Calculated properties

amorphous InGaZnO₄ cooled from the melt at 3 K/ps, O atom (neighbours Ga at 1.90 Å (which has 4 O), Zn at 1.95 Å (4 O), In at 2.18 Å (5 O), In at 2.36 Å (6 O); 2.63 Å from the defect) at an O vacancy (charge 0; the missing O was bonded to 1 In, 1 Ga and 2 Zn; nearest metals Ga at 1.5 Å, Zn at 1.5 Å, In at 2.2 Å, Zn at 2.5 Å and Zn at 3.6 Å)
functional: r2SCAN ΔSCF
remark: not checked against measurements; a learned potential made the glass
O 1s core-level shift (CLS) from the mean O binding energy in the pristine film: 0.40 eV